DFT results

We ran LDA on r²SCAN+rVV10 geometries on a shorted capacitor of wurtzite AlN (0001) between W-ended WN(0001) electrodes (8 cation planes thick, NiAs-type WN strained to fit the film, abrupt single-domain model) (remark: the same calculation in HSE06 missed its lab check) and found that its electron barrier (interface that the polarization points away from) is 1.96 eV, its electron barrier (interface that the polarization points toward) is 2.67 eV, its hole barrier (interface that the polarization points away from) is 2.38 eV and its hole barrier (interface that the polarization points toward) is 1.67 eV.

When a shorted capacitor of polar (Pca21) Hf0.5Zr0.5O2 (111) between Au(111) electrodes (6 cation planes thick, ordered alloy, fcc Au strained to fit the film, abrupt single-domain model, polarization counted from cubic fluorite) is calculated with HSE06 band edges on the r²SCAN+rVV10 line-up (remark: this method missed its lab check; the electrode is strained by up to 7.2%; an electrode reconstructed), the electron barrier (interface that the polarization points away from) is 2.94 eV, the electron barrier (interface that the polarization points toward) is 2.58 eV, the hole barrier (interface that the polarization points away from) is 2.81 eV and the hole barrier (interface that the polarization points toward) is 3.17 eV.

When a shorted metal-ferroelectric-metal structure of Pca2_1 Hf0.5Zr0.5O2(111) with Ru(0001) as top and bottom electrodes (6 cation planes thick, ordered alloy, hcp Ru strained to fit the film, abrupt single-domain model, polarization counted from cubic fluorite, with 1/2 H added for each outermost cation at its top interface, polarized away from the top interface) is calculated with RPBE on r²SCAN+rVV10 geometries (remark: the same calculation in HSE06 missed its lab check), the electron barrier (interface that the polarization points away from) is 1.69 eV, the electron barrier (interface that the polarization points toward) is 1.81 eV, the hole barrier (interface that the polarization points away from) is 2.43 eV and the hole barrier (interface that the polarization points toward) is 2.31 eV.

We ran TASK on r²SCAN+rVV10 geometries on a wurtzite Al0.67Sc0.33N(0001) capacitor with short-circuited Mo(110) electrodes (8 cation planes thick, ordered alloy with zigzag chains of the rarer cation, bcc Mo strained to fit the film, abrupt single-domain model, with 2/3 N added for each outermost cation at its top interface, polarized toward the top interface) (remark: the same calculation in HSE06 missed its lab check) and found that its electron barrier (interface that the polarization points away from) is 1.40 eV, its electron barrier (interface that the polarization points toward) is 2.02 eV, its hole barrier (interface that the polarization points away from) is 2.61 eV and its hole barrier (interface that the polarization points toward) is 1.99 eV.

When tetragonal-phase (P4mm) PbTiO3(001) with RuO2-terminated SrRuO3(001) top and bottom contacts shorted together (17 cation planes thick, ending in PbO, at -2% biaxial strain, cubic perovskite SrRuO3 strained to fit the film, abrupt single-domain model) is calculated with LDA on r²SCAN+rVV10 geometries (remark: the same calculation in HSE06 missed its lab check; sensitive to spin; carriers spilled into the film in r2SCAN+rVV10, so barriers and fields reflect a pinned band edge, not the interface), the electron barrier (interface that the polarization points away from) is 1.17 eV, the electron barrier (interface that the polarization points toward) is -0.32 eV, the hole barrier (interface that the polarization points away from) is 0.47 eV and the hole barrier (interface that the polarization points toward) is 1.96 eV.

We ran PBEsol on r²SCAN+rVV10 geometries on a shorted capacitor of polar (Pca21) ZrO2 (001) between Ti(0001) electrodes (8 cation planes thick, hcp Ti strained to fit the film, abrupt single-domain model, polarization counted from cubic fluorite) (remark: the same calculation in HSE06 missed its lab check; the film became distorted at an interface) and found that its electron barrier (interface that the polarization points away from) is 0.56 eV, its electron barrier (interface that the polarization points toward) is 0.51 eV, its hole barrier (interface that the polarization points away from) is 3.27 eV and its hole barrier (interface that the polarization points toward) is 3.32 eV.

We ran HSE06 band edges on the r²SCAN+rVV10 line-up on a wurtzite Al0.67Sc0.33N(0001) capacitor with short-circuited Al(111) electrodes (8 cation planes thick, ordered alloy with zigzag chains of the rarer cation, fcc Al strained to fit the film, abrupt single-domain model, with 1/3 O added for each outermost cation at its top interface, polarized toward the top interface) (remark: this method missed its lab check; an electrode reconstructed) and found that its electron barrier (interface that the polarization points away from) is 1.24 eV, its electron barrier (interface that the polarization points toward) is 1.11 eV, its hole barrier (interface that the polarization points away from) is 2.97 eV and its hole barrier (interface that the polarization points toward) is 3.09 eV.

When a short-circuited NbN(111)/HfO2(001)/NbN(111) capacitor with a polar Pca2_1 film and Nb-terminated electrodes (8 cation planes thick, rock-salt NbN strained to fit the film, abrupt single-domain model, polarization counted from cubic fluorite) is calculated with r²SCAN+rVV10 (remark: the same calculation in HSE06 missed its lab check), the electron barrier (interface that the polarization points away from) is 1.40 eV, the electron barrier (interface that the polarization points toward) is 2.04 eV, the hole barrier (interface that the polarization points away from) is 3.61 eV and the hole barrier (interface that the polarization points toward) is 2.97 eV.

When a shorted capacitor of wurtzite Al0.67Sc0.33N (0001) on Ti-ended TiN(111) and under Al(111) (8 cation planes thick, ordered alloy with zigzag chains of the rarer cation, rock-salt TiN and fcc Al strained to fit the film, abrupt single-domain model, polarized away from the top interface) is calculated with PBEsol on r²SCAN+rVV10 geometries (remark: the same calculation in HSE06 missed its lab check; the bottom electrode is strained by up to 5.6%; an electrode reconstructed), the electron barrier (interface that the polarization points away from) is 0.89 eV, the electron barrier (interface that the polarization points toward) is 1.53 eV, the hole barrier (interface that the polarization points away from) is 2.07 eV and the hole barrier (interface that the polarization points toward) is 1.44 eV.

When a shorted capacitor of polar (Pca21) HfO2 (001) between RuAl(110) electrodes (8 cation planes thick, CsCl-type RuAl strained to fit the film, abrupt single-domain model, polarization counted from cubic fluorite) is calculated with RPBE on r²SCAN+rVV10 geometries (remark: the same calculation in HSE06 missed its lab check), the electron barrier (interface that the polarization points away from) is 1.73 eV, the electron barrier (interface that the polarization points toward) is 2.16 eV, the hole barrier (interface that the polarization points away from) is 2.87 eV and the hole barrier (interface that the polarization points toward) is 2.44 eV.

We ran PBEsol on r²SCAN+rVV10 geometries on a shorted capacitor of polar (Pca21) Hf0.5Zr0.5O2 (111) between W-ended WN(0001) electrodes (6 cation planes thick, ordered alloy, NiAs-type WN strained to fit the film, abrupt single-domain model, polarization counted from cubic fluorite) (remark: the same calculation in HSE06 missed its lab check) and found that its electron barrier (interface that the polarization points away from) is 1.14 eV, its electron barrier (interface that the polarization points toward) is 1.71 eV, its hole barrier (interface that the polarization points away from) is 2.86 eV and its hole barrier (interface that the polarization points toward) is 2.29 eV.

We ran RPBE on r²SCAN+rVV10 geometries on a short-circuited W(110)/ZrO2(001)/W(110) capacitor with a monoclinic (P21/c) film (8 cation planes thick, clamped to the polar phase's lattice, twofold axis a along the polar phase's long axis, bcc W strained to fit the film, abrupt single-domain model) (remark: the same calculation in HSE06 missed its lab check) and found that its electron barrier (mean of both interfaces) is 0.75 eV and its hole barrier (mean of both interfaces) is 3.00 eV.

We ran LDA on r²SCAN+rVV10 geometries on a capacitor at V = 0 (film: wurtzite AlN (0001), both electrodes: TiC (111) with C termination) (8 cation planes thick, rock-salt TiC strained to fit the film, abrupt single-domain model) (remark: the same calculation in HSE06 missed its lab check) and found that its electron barrier (interface that the polarization points away from) is 1.15 eV, its electron barrier (interface that the polarization points toward) is 3.54 eV, its hole barrier (interface that the polarization points away from) is 3.24 eV and its hole barrier (interface that the polarization points toward) is 0.85 eV.

When a short-circuited TiN(111)/Hf0.5Zr0.5O2(001)/TiN(111) capacitor with a polar Pca2_1 film and Ti-terminated electrodes (8 cation planes thick, ordered alloy, rock-salt TiN strained to fit the film, abrupt single-domain model, polarization counted from cubic fluorite, with 1/2 O added for each outermost cation at its top interface, polarized away from the top interface) is calculated with r²SCAN+rVV10 (remark: the same calculation in HSE06 missed its lab check; the film became distorted at an interface), the electron barrier (interface that the polarization points away from) is 0.66 eV, the electron barrier (interface that the polarization points toward) is 0.52 eV, the hole barrier (interface that the polarization points away from) is 3.92 eV and the hole barrier (interface that the polarization points toward) is 4.06 eV.

When a wurtzite Al0.67Sc0.33N(0001) capacitor with short-circuited Pt(111) electrodes (8 cation planes thick, ordered alloy with zigzag chains of the rarer cation, fcc Pt strained to fit the film, abrupt single-domain model, with Si in place of all the outermost cations at its top interface, polarized away from the top interface) is calculated with TASK on r²SCAN+rVV10 geometries (remark: the same calculation in HSE06 missed its lab check), the electron barrier (interface that the polarization points away from) is 2.24 eV, the electron barrier (interface that the polarization points toward) is 2.62 eV, the hole barrier (interface that the polarization points away from) is 1.59 eV and the hole barrier (interface that the polarization points toward) is 1.21 eV.

We ran PBEsol with a finer k-mesh on r²SCAN+rVV10 geometries on a metal-ferroelectric-metal stack of (111)-oriented Pca2_1 Hf0.5Zr0.5O2 and Pt(111) electrodes at zero bias (6 cation planes thick, ordered alloy, fcc Pt strained to fit the film, abrupt single-domain model, polarization counted from cubic fluorite) (remark: the same calculation in HSE06 missed its lab check; an electrode reconstructed) and found that its electron barrier (interface that the polarization points away from) is 2.10 eV, its electron barrier (interface that the polarization points toward) is 2.12 eV, its hole barrier (interface that the polarization points away from) is 1.92 eV and its hole barrier (interface that the polarization points toward) is 1.90 eV.

When a short-circuited WN(0001)/HfO2(111)/WN(0001) capacitor with a polar Pca2_1 film and N-terminated electrodes (6 cation planes thick, NiAs-type WN strained to fit the film, abrupt single-domain model, polarization counted from cubic fluorite) is calculated with TASK on r²SCAN+rVV10 geometries (remark: the same calculation in HSE06 missed its lab check; the electrode is strained by up to 5.0%; an electrode reconstructed), the electron barrier (interface that the polarization points away from) is 2.69 eV, the electron barrier (interface that the polarization points toward) is 3.57 eV, the hole barrier (interface that the polarization points away from) is 3.13 eV and the hole barrier (interface that the polarization points toward) is 2.24 eV.

We ran RPBE on r²SCAN+rVV10 geometries on a shorted capacitor of tetragonal (P4mm) BaTiO3 (001) between O-ended RuO2(110) electrodes (11 cation planes thick, ending in TiO2, rutile RuO2 strained to fit the film, abrupt single-domain model) (remark: the same calculation in HSE06 missed its lab check; sensitive to spin) and found that its electron barrier (interface that the polarization points away from) is 0.84 eV, its electron barrier (interface that the polarization points toward) is 0.80 eV, its hole barrier (interface that the polarization points away from) is 1.03 eV and its hole barrier (interface that the polarization points toward) is 1.07 eV.

We ran PBEsol on r²SCAN+rVV10 geometries on tetragonal-phase (P4mm) BaTiO3(001) with RuO2-terminated SrRuO3(001) top and bottom contacts shorted together (21 cation planes thick, ending in BaO, cubic perovskite SrRuO3 strained to fit the film, abrupt single-domain model) (remark: the same calculation in HSE06 missed its lab check; sensitive to spin; a band edge is near the Fermi level in r2SCAN+rVV10, so carriers may spill into the film) and found that its electron barrier (interface that the polarization points away from) is 0.82 eV, its electron barrier (interface that the polarization points toward) is 0.05 eV, its hole barrier (interface that the polarization points away from) is 0.99 eV and its hole barrier (interface that the polarization points toward) is 1.76 eV.

We ran spin-polarized r²SCAN+rVV10 on geometries relaxed without spin on a shorted capacitor of (0001)-oriented wurtzite-type Al0.67Sc0.33N with (001)-oriented, SrO-terminated SrMoO3 electrodes (8 cation planes thick, ordered alloy with zigzag chains of the rarer cation, cubic perovskite SrMoO3 strained to fit the film, abrupt single-domain model) (remark: the same calculation in HSE06 missed its lab check; an electrode reconstructed; sensitive to spin; carriers spilled into the film in r2SCAN+rVV10, so barriers and fields reflect a pinned band edge, not the interface) and found that its electron barrier (interface that the polarization points away from) is 2.01 eV, its electron barrier (interface that the polarization points toward) is -0.87 eV, its hole barrier (interface that the polarization points away from) is 0.26 eV and its hole barrier (interface that the polarization points toward) is 3.13 eV.

When tetragonal-phase (P4mm) BaTiO3(001) with IrO2-terminated SrIrO3(001) top and bottom contacts shorted together (17 cation planes thick, ending in BaO, cubic perovskite SrIrO3 strained to fit the film, abrupt single-domain model) is calculated with TASK on r²SCAN+rVV10 geometries (remark: the same calculation in HSE06 missed its lab check; a band edge is near the Fermi level in r2SCAN+rVV10, so carriers may spill into the film), the electron barrier (interface that the polarization points away from) is 1.22 eV, the electron barrier (interface that the polarization points toward) is 0.32 eV, the hole barrier (interface that the polarization points away from) is 1.38 eV and the hole barrier (interface that the polarization points toward) is 2.28 eV.

When a shorted ZrO2-based FeCAP (Pca21 phase, (001) orientation) with NiSi2(001) electrodes terminated by nickel (8 cation planes thick, fluorite-type NiSi2 strained to fit the film, abrupt single-domain model, polarization counted from cubic fluorite) is calculated with PBEsol in Quantum ESPRESSO on r²SCAN+rVV10 geometries (remark: the same calculation in HSE06 missed its lab check; the electrode is strained by up to 5.8%), the electron barrier (interface that the polarization points away from) is 2.05 eV, the electron barrier (interface that the polarization points toward) is 2.22 eV, the hole barrier (interface that the polarization points away from) is 1.77 eV and the hole barrier (interface that the polarization points toward) is 1.60 eV.

We ran LDA on r²SCAN+rVV10 geometries on a shorted capacitor of polar (Pca21) ZrO2 (001) between Re(0001) electrodes (8 cation planes thick, hcp Re strained to fit the film, abrupt single-domain model, polarization counted from cubic fluorite) (remark: the same calculation in HSE06 missed its lab check; the electrode is strained by up to 6.0%) and found that its electron barrier (interface that the polarization points away from) is 1.26 eV, its electron barrier (interface that the polarization points toward) is 1.76 eV, its hole barrier (interface that the polarization points away from) is 2.58 eV and its hole barrier (interface that the polarization points toward) is 2.07 eV.

When the short-circuited Pt/PbTiO3/Pt heterostructure (tetragonal P4mm film, all layers (001)-oriented) (17 cation planes thick, ending in PbO, fcc Pt strained to fit the film, abrupt single-domain model, with Sr in place of all the outermost cations at its top interface, polarized away from the top interface) is calculated with LDA on r²SCAN+rVV10 geometries (remark: the same calculation in HSE06 missed its lab check), the electron barrier (interface that the polarization points away from) is 1.27 eV, the electron barrier (interface that the polarization points toward) is 0.65 eV, the hole barrier (interface that the polarization points away from) is 0.35 eV and the hole barrier (interface that the polarization points toward) is 0.97 eV.

We ran LDA on r²SCAN+rVV10 geometries on a wurtzite AlN(0001) capacitor with short-circuited Rh(001) electrodes (8 cation planes thick, fcc Rh strained to fit the film, abrupt single-domain model) (remark: the same calculation in HSE06 missed its lab check) and found that its electron barrier (interface that the polarization points away from) is 2.90 eV, its electron barrier (interface that the polarization points toward) is 2.81 eV, its hole barrier (interface that the polarization points away from) is 1.43 eV and its hole barrier (interface that the polarization points toward) is 1.51 eV.

We ran RPBE on r²SCAN+rVV10 geometries on the short-circuited Pt/BaTiO3/Pt heterostructure (tetragonal P4mm film, all layers (001)-oriented) (17 cation planes thick, ending in TiO2, at -3% biaxial strain, fcc Pt strained to fit the film, abrupt single-domain model) (remark: the same calculation in HSE06 missed its lab check; a band edge is near the Fermi level in r2SCAN+rVV10, so carriers may spill into the film) and found that its electron barrier (interface that the polarization points away from) is 0.53 eV, its electron barrier (interface that the polarization points toward) is -0.09 eV, its hole barrier (interface that the polarization points away from) is 1.44 eV and its hole barrier (interface that the polarization points toward) is 2.05 eV.

When the short-circuited Ag/BaTiO3/Ag heterostructure (tetragonal P4mm film, all layers (001)-oriented) (16 cation planes thick, ending in TiO2 below and BaO above, fcc Ag strained to fit the film, abrupt single-domain model, polarized toward the top interface, reached by spontaneous reversal from the opposite polarity) is calculated with RPBE on r²SCAN+rVV10 geometries (remark: the same calculation in HSE06 missed its lab check; carriers spilled into the film in r2SCAN+rVV10, so barriers and fields reflect a pinned band edge, not the interface), the electron barrier (interface that the polarization points away from) is -0.11 eV, the electron barrier (interface that the polarization points toward) is -0.09 eV, the hole barrier (interface that the polarization points away from) is 2.02 eV and the hole barrier (interface that the polarization points toward) is 2.00 eV.

When a shorted capacitor of tetragonal (P4mm) PbTiO3 (001) between Pd(001) electrodes (16 cation planes thick, ending in TiO2 below and PbO above, fcc Pd strained to fit the film, abrupt single-domain model, polarized away from the top interface) is calculated with TASK on r²SCAN+rVV10 geometries (remark: the same calculation in HSE06 missed its lab check; carriers spilled into the film in r2SCAN+rVV10, so barriers and fields reflect a pinned band edge, not the interface), the electron barrier (interface that the polarization points away from) is 1.68 eV, the electron barrier (interface that the polarization points toward) is 0.06 eV, the hole barrier (interface that the polarization points away from) is 0.77 eV and the hole barrier (interface that the polarization points toward) is 2.39 eV.

We ran PBEsol on r²SCAN+rVV10 geometries on the short-circuited Rh/BaTiO3/Rh heterostructure (tetragonal P4mm film, all layers (001)-oriented) (17 cation planes thick, ending in TiO2, fcc Rh strained to fit the film, abrupt single-domain model) (remark: the same calculation in HSE06 missed its lab check; carriers spilled into the film in r2SCAN+rVV10, so barriers and fields reflect a pinned band edge, not the interface) and found that its electron barrier (interface that the polarization points away from) is 0.24 eV, its electron barrier (interface that the polarization points toward) is -0.30 eV, its hole barrier (interface that the polarization points away from) is 1.57 eV and its hole barrier (interface that the polarization points toward) is 2.11 eV.

When a shorted capacitor of wurtzite AlN (0001) between O-ended RuO2(100) electrodes (8 cation planes thick, rutile RuO2 strained to fit the film, single domain) is calculated with PBEsol with a finer k-mesh on r²SCAN+rVV10 geometries (remark: the same calculation in HSE06 missed its lab check; an electrode reconstructed; an interface reacted), the electron barrier (interface that the polarization points away from) is 3.15 eV, the electron barrier (interface that the polarization points toward) is 1.83 eV, the hole barrier (interface that the polarization points away from) is 1.03 eV and the hole barrier (interface that the polarization points toward) is 2.35 eV.

We ran RPBE on r²SCAN+rVV10 geometries on a capacitor at V = 0 (film: wurtzite Al0.67Sc0.33N (0001), both electrodes: CoSi2 (111) with Si termination) (8 cation planes thick, ordered alloy with zigzag chains of the rarer cation, fluorite-type CoSi2 strained to fit the film, abrupt single-domain model) (remark: the same calculation in HSE06 missed its lab check; an electrode reconstructed) and found that its electron barrier (interface that the polarization points away from) is 0.84 eV, its electron barrier (interface that the polarization points toward) is 1.00 eV, its hole barrier (interface that the polarization points away from) is 2.14 eV and its hole barrier (interface that the polarization points toward) is 1.98 eV.

When a wurtzite AlN(0001) capacitor with short-circuited Al(111) electrodes (10 cation planes thick, fcc Al strained to fit the film, abrupt single-domain model) is calculated with r²SCAN+rVV10 (remark: the same calculation in HSE06 missed its lab check; an electrode reconstructed), the electron barrier (interface that the polarization points away from) is 2.25 eV, the electron barrier (interface that the polarization points toward) is 2.33 eV, the hole barrier (interface that the polarization points away from) is 2.68 eV and the hole barrier (interface that the polarization points toward) is 2.59 eV.